| crystal | space group | system | method | remark | formation energy [eV per atom] | lab value |
|---|---|---|---|---|---|---|
| Ge2SnSiO8 | P1 | - | r²SCAN | doubtful: it includes the strain energy of another functional's geometry | -1.98 | - |
| Pb2Ge2SSeTe2 | Pmm2 | - | rev-vdW-DF2 | doubtful: it includes the strain energy of another functional's geometry | -0.32 | - |
| Hf3TiS8 | P2/m | - | r²SCAN+D3(BJ) | - | -1.80 | - |
| Ni4BiAs3P4 | P1 | - | AM05 | doubtful: it includes the strain energy of another functional's geometry | -0.27 | - |
| Sn3ZnO4 | Pmm2 | - | DFT-LDA | doubtful: it includes the strain energy of another functional's geometry | -1.43 | - |
| ZrTiSi2 | Pm | - | GGA-PBEsol | - | -0.91 | - |
| W6Mo | R-3 | - | MACE-MPA-0 (machine-learned potential) | - | 0.00 | - |
| CoCuAl2 | Pmn21 | - | GGA-PBEsol | - | -0.32 | - |
| Ti3GeO8 | Immm | - | MACE-MPA-0 (machine-learned potential) | - | -2.82 | - |
| ZrNbC2 | R-3m | - | r²SCAN | - | -0.91 | - |
| Pb2TeS | P4/mmm | - | rev-vdW-DF2 | doubtful: it includes the strain energy of another functional's geometry | -0.44 | - |
| Sn2GeSi | R3m | - | MACE-MPA-0 (machine-learned potential) | - | 0.08 | - |
| TiSnO4 | Cmmm | - | GGA-PBE | - | -2.30 | - |
| Hf2Te2HF3 | Fmmm | - | GGA-PBEsol | - | -1.85 | - |
| CsKAgInCl6 | F-43m | - | GGA-PBEsol | - | -1.41 | - |
| Ga4AsPSb2 | Pm | - | MACE-MPA-0+D3(BJ) (machine-learned potential) | - | -0.22 | - |
| 4H-cadmium diiodide | P63mc | free-standing 2D crystal, layer count 1 | PBE+D3(BJ) | - | -0.81 | - |
| Si2GeN4 | Fd-3m | - | GGA-PBEsol | doubtful | -0.82 | - |
| cubic lithium iodide | - | - | MACE-MPA-0 (machine-learned potential) | - | -1.32 | formation enthalpy -271 kJ/mol (cubic) |
| berndtite (stannic sulfide) | P-3m1 | free-standing 2D crystal, layer count 1 | PBE+D2 | doubtful: it includes the strain energy of another functional's geometry | -0.43 | - |
| MoGeSi | Cmmm | - | GGA-PBE | - | -0.29 | - |
| cubic columbium carbide | - | - | GGA-PBE | - | -0.62 | formation enthalpy -140.45 kJ/mol (298 K) |
| Ta2Ga3 | P4/m | - | r²SCAN | doubtful: it includes the strain energy of another functional's geometry | -0.18 | - |
| AlIn3Sb2Bi2 | Fmm2 | - | PET-OMat-S (machine-learned potential) | doubtful: it includes the strain energy of another functional's geometry | 0.07 | - |
| In4Al2P3Sb3 | Cm | - | PW91 | doubtful: it includes the strain energy of another functional's geometry | -0.19 | - |
| orthorhombic zinc silicon nitride | - | - | DFT-LDA | doubtful: it includes the strain energy of another functional's geometry | -1.30 | - |
| In4GaP2As3 | Imm2 | - | r²SCAN | doubtful: it includes the strain energy of another functional's geometry | -0.38 | - |
| Ni3Sn | Pmmn | - | GGA-PBE | - | -0.18 | Ni3Sn (MgCd3 type, P63/mmc): formation enthalpy -24.6 kcal/mol, or -0.267 eV/atom (298 K) |
| Ca4Hf3SnO12 | P-1 | - | SevenNet-l3i5+D3(BJ) (machine-learned potential) | - | -3.22 | - |
| TiWN | P3m1 | - | GGA-PBEsol | doubtful: it includes the strain energy of another functional's geometry | -0.91 | - |
| vanadium(IV) selenide | P-3m1 | - | MACE-MPA-0 (machine-learned potential) | doubtful: it includes the strain energy of another functional's geometry | -0.67 | - |
| MgZn2Si3N6 | P31m | - | WC | - | -0.87 | - |